r2SCAN meta-GGA gives a substitutional Pb impurity at the Ga site (Pb$_{Ga}$) (site 1 of 2) in InGaAlP$_{3}$ in Pm (1 in 4) an a of 6.984 angstrom, a cell parameter along the b axis of 4.004 angstrom, a c-axis length of 9.806 angstrom, a mean dopant–neighbour distance over the 4 closest atoms of 2.677 angstrom and a relative variation of the volume per atom of 3.575 %.